## the aqueous oxidation of the Ge-Si bond of GeH2(SiH3)-SiH3 (a cluster model of SiGe) by HO2⁻, 1 further explicit water, etchant at 1 mol/L, multistep oxidation
LC-ωPBE-D3(BJ)/SMD//B3LYP-D4 results
remark: this method missed its lab check; with so few waters the separated reactants lie too high, so the etchant seems too reactive; ωB97M-V's barriers for Ge and SiGe are far above those from measured etch rates
ΔG‡(25 °C, largest rise from reactants or any earlier minimum): 59.1 kJ/mol
log10(k_Eyring/s⁻¹) per bond at 25 °C with 1 mol/L etchant: 2.4

## TiF(OH)2 → Ti(OH)2 + F (gas phase)
ωB97M-V//ωB97X-D3(BJ) results
remark: not checked against measurements
bond dissociation energy (BDE) at 0 K: 6.34 eV

## NO adsorbed on bare TiN(111), ending in Ti, coverage 1.08 per nm², intact
rev-vdW-DF2 results
remark: the same calculation in r2SCAN+rVV10 missed its lab check
electronic adsorption energy ΔE_ads, exothermic negative: -5.45 eV

## isolated Cu⁰–Rb⁰ atom pair, lowest electronic state found, head-on collision, by centre-of-mass energy
scalar-relativistic r2SCAN results
remark: not checked against measurements
internuclear separation at closest approach for E = 1000 eV: 0.594 angstrom
internuclear separation at closest approach for E = 3000 eV: 0.413 angstrom